DFT results

| Crystal | Case | Functional | Remark | Energy of reaction with all species adsorbed separately [eV] |
|---|---|---|---|---|
| H2O2* → OOH* + H* on EtCp-precovered Ir(111) (1.9 EtCp/nm²) | slab area 1.61 × 10⁻¹⁴ cm² per cell | RPBE//rev-vdW-DF2 | not checked against measurements; an adsorbed state may be short-lived | -0.53 |
| reaction Al(C2H5)2(acac)* → Al(C2H5)(acac)* + C2H5* on Al/Cu-terminated η2-CuAl(001) (axes b < c < a) | acac: acetylacetonate | r2SCAN+rVV10//rev-vdW-DF2 | this method puts whole depositions too far uphill | -0.58 |
| O3* → O2* + O* on Rh(211) with 1.7 hfac ligands per nm² preadsorbed | 1.78 nm² cell, hfac: hexafluoroacetylacetonate | r2SCAN+rVV10//rev-vdW-DF2 | not checked against measurements; it may split as it lands; the layer has a lower arrangement that the search missed; the search may have missed a lower arrangement of the layer; the slab's lower magnetic state isn't used | -2.80 |
| bond cleavage in HCHO* to yield HCO* and H* on Ru(0001) with an acetylacetonate adlayer of 2.5 ligands nm⁻² | 1.59 nm² cell, acac: acetylacetonate | RPBE//rev-vdW-DF2 | not checked against measurements; an adsorbed state may be short-lived | -0.67 |